DFT results

Calculations on H⁺ fragment ion production via e⁻ + GeH₃F → GeH₂F + H⁺ + 2e⁻ in the gas phase with B2GP-PLYP-D3(BJ)//ωB97X-D3(BJ) (remark: not checked against measurements) yield a thermochemical threshold E_th(0 K) of 17.10 eV.

With r2SCAN+rVV10, we obtain for an C atom at an interstitial site inside a suspended 1T-SnS₂ monolayer a favoured charge state q for E_F in the middle of the gap of 1 e.

With HISS + one-dimensional multiphonon theory with HSE06 coupling, we obtain for P on O's site in InGaZnO4 (P2/m) (with its cations ordered, on the O site with 2 Ga + 2 Zn neighbours at a mean 2.03 Å, net spin 1 μB at charge 0 and 0 μB at charge -1, in a metastable form at charge -1) (remark: one charge is never the lowest (negative U); such values missed their lab check badly, and real capture can be far faster) an electron trapping cross-section at 300 K, direct multiphonon mechanism, trap charge 0 before capture of 1.5e-15 cm².

With transition-state theory on r2SCAN+rVV10, we obtain for bis(cyclopentadienyl)dihydridomolybdenum adsorbed on bare Co(0001) (0.84 nm² cell) (remark: crowded by its periodic images; the adsorbed molecule has a nearly broken bond) an Arrhenius desorption activation energy of the intact molecule at 250 °C of 2.13 eV, a base-10 logarithm of the Arrhenius A factor for non-dissociative desorption in s⁻¹ at 250 °C of 17.8, a log10 of the first-order rate constant for molecular desorption in s⁻¹ at 150 °C of -7.6, a log10 of the first-order rate constant for molecular desorption in s⁻¹ at 250 °C of -2.7, a log10 of the first-order rate constant for molecular desorption in s⁻¹ at 350 °C of 0.6 and a log10 of the first-order rate constant for molecular desorption in s⁻¹ at 450 °C of 2.9.

With r2SCAN+rVV10, we obtain for the etch step (*NH)3SiF + HCl(g) → (*NH)2SiClF + *NH2 (HCl breaking the Si-N back bond; NH in place of three of the site's O neighbours) on α-cristobalite SiO₂(101) with 4.9 single Si-OH groups per nm² (1.63 nm^2 surface supercell) a zero-point correction to the adsorption energy before reaction of 0.05 eV and a difference in zero-point vibrational energy between the product and the separated reactants of 0.15 eV.

Calculations on the aqueous equilibrium [Ba(H2O)9]²⁺ + C6H5O7³⁻ ⇌ [Ba(C6H5O7)(H2O)5]⁻ + 4 H2O (ligand, in any protonation state: citrate) with ωB97M-V/C-PCM//B3LYP-D4 with no outer waters (remark: the same calculation in ωB97M-V/SMD missed its lab check) yield a log K for binding at 25 °C of 16.1.

With RPBE//r2SCAN+rVV10, we obtain for the reaction GeH3* → GeH2* + H* (decomposition of an adsorbed fragment; the group's H moves to a surface Ge atom that is three or more bonds from its site, and its Ge atom bonds to a surface Ge atom that is two bonds from its site) at the two atoms of one dimer (Ge-GeH3 and Sn-H) on (001)-(2×1) surface of Ge, clean away from the reaction site (periodic surface cell, 2.56 nm²) (remark: r2SCAN+rVV10 missed its lab check on barriers; a lower path may exist; the saddle covers only part of the step) a barrier height of 1.26 eV.

Calculations on the gas-phase reaction Al(CH3CH(CH3)O)(CH3)2 → Al(CH3)2 + CH3CH(CH3)O with optB88-vdW//PBE0-D3(BJ) (remark: not checked against measurements) yield a reaction enthalpy at 298 K of 468.3 kJ mol⁻¹.

Calculations on transfer of one H atom from adsorbed cyclo[C(CH₂CH₃)CH₂CH₂CH₂CH₂] to the surface, giving cyclo[C(CH₂CH₃)CH₂CH₂CH₂CH]*, on the silicon-terminated (111) facet of CoSi₂ with RPBE//rev-vdW-DF2 yield an activation energy from the adsorbed reactant of 1.06 eV.

Calculations on CH₂CCH₂ adsorbed on Si-terminated IrSi(011) (axes b < a < c) with r2SCAN+rVV10//rev-vdW-DF2 (remark: the same calculation in rev-vdW-DF2 missed its lab check) yield an E_ads (negative if bound) of -2.34 eV and a reaction energy of formation from gaseous CH₄ and gaseous H₂ of 2.86 eV.

With LAK + defect scattering theory, we obtain for Cu vacancy in Cu3Al (Pmmn) (the 2b Cu site, with the a axis shorter than b) (remark: not checked against measurements) a Tr(Δρ_0)/(3c) (c → 0) of 3.12 μΩ cm per at.%.

Calculations on an O atom (bonded to 1 Ga and 3 Zn; 3.00 Å from the defect) at interstitial H (charge -1; as H on metal; nearest metals Zn at 1.7 Å, In at 2.0 Å, In at 2.6 Å, Zn at 3.0 Å and Ga at 3.1 Å) in amorphous multicomponent oxide with In, Ga and Zn cations in a mole ratio of 5:1:6 with HSE06 on r2SCAN geometries (remark: such values missed their lab check; a learned potential made the glass; usually not the lowest form at this charge) yield a ¹⁷O quadrupole coupling C_Q (eQV_zz/h) of -3.10 MHz.